Calculated properties

With DFT-r2SCAN, we obtain for IrAl2 in P-62m a phonon contribution to the basal-plane electrical resistivity at 300 K of 8.557 μΩ·cm, a phonon-induced electrical resistivity in the c direction at 300 K of 16.82 μΩ·cm, an e-ph coupling constant of 0.198 and an electron mean free path (EMFP) at 300 K of 20.53 nm.

Calculations on Mo2InC in P-6m2 with DFT-r2SCAN yield a phonon contribution to the basal-plane electrical resistivity at 300 K of 33.32 μΩ·cm, a phonon-induced electrical resistivity in the c direction at 300 K of 69.45 μΩ·cm, an e-ph coupling constant of 0.740 and an electron mean free path (EMFP) at 300 K of 3.092 nm.

With DFT-PBEsol, we obtain for Ca4AuGa in P4/mmm (on the lattice of Sr4AuGa) a phonon contribution to the basal-plane electrical resistivity at 300 K of 33.78 μΩ·cm, a phonon-induced electrical resistivity in the c direction at 300 K of 33.00 μΩ·cm, an e-ph coupling constant of 0.328 and an electron mean free path (EMFP) at 300 K of 7.519 nm.

With DFT-PBEsol, we obtain for Nb2Si in I4/mcm a phonon contribution to the basal-plane electrical resistivity at 300 K of 50.96 μΩ·cm, a phonon-induced electrical resistivity in the c direction at 300 K of 28.63 μΩ·cm, an e-ph coupling constant of 0.366 and an electron mean free path (EMFP) at 300 K of 4.704 nm.

Calculations on Ta2W2MoN5 in P3m1 (+0.8% uniaxial strain along [0001]) with DFT-PBEsol yield a phonon contribution to the basal-plane electrical resistivity at 300 K of 60.36 μΩ·cm, a phonon-induced electrical resistivity in the c direction at 300 K of 70.66 μΩ·cm, an e-ph coupling constant of 1.796 and an electron mean free path (EMFP) at 300 K of 2.108 nm.

Calculations on Ni2GaAl in P63/mmc with DFT-PBEsol yield a phonon contribution to the basal-plane electrical resistivity at 300 K of 5.725 μΩ·cm, a phonon-induced electrical resistivity in the c direction at 300 K of 10.45 μΩ·cm, an e-ph coupling constant of 0.215 and an electron mean free path (EMFP) at 300 K of 13.83 nm.

Calculations on Mg2Ge in P-62m with DFT-r2SCAN yield a phonon contribution to the basal-plane electrical resistivity at 300 K of 78.28 μΩ·cm, a phonon-induced electrical resistivity in the c direction at 300 K of 26.26 μΩ·cm, an e-ph coupling constant of 0.418 and an electron mean free path (EMFP) at 300 K of 7.940 nm.

With DFT-r2SCAN, we obtain for SrAuZn2Ge in I4mm (on the lattice of CaAuZn2Ge) a phonon contribution to the basal-plane electrical resistivity at 300 K of 14.25 μΩ·cm, a phonon-induced electrical resistivity in the c direction at 300 K of 8.621 μΩ·cm, an e-ph coupling constant of 0.309 and an electron mean free path (EMFP) at 300 K of 13.23 nm.

With DFT-PBEsol, we obtain for Zr2CO in R-3m (-0.5% uniaxial strain along [0001]) a phonon contribution to the basal-plane electrical resistivity at 300 K of 11.84 μΩ·cm, a phonon-induced electrical resistivity in the c direction at 300 K of 31.49 μΩ·cm, an e-ph coupling constant of 0.458 and an electron mean free path (EMFP) at 300 K of 7.894 nm.

With DFT-r2SCAN, we obtain for BaAuGe in P63/mmc a phonon contribution to the basal-plane electrical resistivity at 300 K of 40.53 μΩ·cm, a phonon-induced electrical resistivity in the c direction at 300 K of 346.7 μΩ·cm, an e-ph coupling constant of 0.771 and an electron mean free path (EMFP) at 300 K of 2.869 nm.

Calculations on TiTaAlC in P63mc with DFT-PBEsol yield a phonon contribution to the basal-plane electrical resistivity at 300 K of 14.11 μΩ·cm, a phonon-induced electrical resistivity in the c direction at 300 K of 15.72 μΩ·cm, an e-ph coupling constant of 0.187 and an electron mean free path (EMFP) at 300 K of 13.48 nm.

Calculations on Sc4RhPd3 in P4/mmm with DFT-PBEsol yield a phonon contribution to the basal-plane electrical resistivity at 300 K of 12.73 μΩ·cm, a phonon-induced electrical resistivity in the c direction at 300 K of 12.47 μΩ·cm, an e-ph coupling constant of 0.311 and an electron mean free path (EMFP) at 300 K of 8.160 nm.

With DFT-PBEsol, we obtain for Co2Si2Ge in P-3m1 (on the lattice of Co2Ga2Ge) a phonon contribution to the basal-plane electrical resistivity at 300 K of 34.39 μΩ·cm, a phonon-induced electrical resistivity in the c direction at 300 K of 79.74 μΩ·cm, an e-ph coupling constant of 0.351 and an electron mean free path (EMFP) at 300 K of 5.463 nm.

Calculations on LaCoNiB2 in I-4m2 with DFT-r2SCAN yield a phonon contribution to the basal-plane electrical resistivity at 300 K of 20.95 μΩ·cm, a phonon-induced electrical resistivity in the c direction at 300 K of 11.51 μΩ·cm, an e-ph coupling constant of 0.247 and an electron mean free path (EMFP) at 300 K of 9.612 nm.

With DFT-r2SCAN, we obtain for Ta2Nb2MoP5 in P-6m2 a phonon contribution to the basal-plane electrical resistivity at 300 K of 31.80 μΩ·cm, a phonon-induced electrical resistivity in the c direction at 300 K of 32.08 μΩ·cm, an e-ph coupling constant of 0.176 and an electron mean free path (EMFP) at 300 K of 12.31 nm.

With DFT-r2SCAN, we obtain for TiRhSn in P63/mmc (on the lattice of TiRhGe) a phonon contribution to the basal-plane electrical resistivity at 300 K of 30.22 μΩ·cm, a phonon-induced electrical resistivity in the c direction at 300 K of 9.775 μΩ·cm, an e-ph coupling constant of 0.479 and an electron mean free path (EMFP) at 300 K of 5.563 nm.